At the DFT-HSE06 level, BaAgGa₃ in I4mm shows an incompressibility of 49 GPa.